Calculated properties

According to hybrid DFT (HSE06), the point defect Sb_Se in MgZn7Se8 [F-43m, No. 216] (ordered alloy, 16e, Zn×4 at 2.47 Å on average) has a distance from the Sb atom to its nearest neighbour, Zn (charge +2) of 2.62 Å, a displacement of the Sb atom from the lattice site (charge +2) of 0.75 Å, a distance from the Sb atom to its nearest neighbour, Zn (charge +1) of 2.58 Å, a displacement of the Sb atom from the lattice site (charge +1) of 0.07 Å, a distance from the Sb atom to its nearest neighbour, Zn (charge 0) of 2.56 Å and a displacement of the Sb atom from the lattice site (charge 0) of 0.07 Å.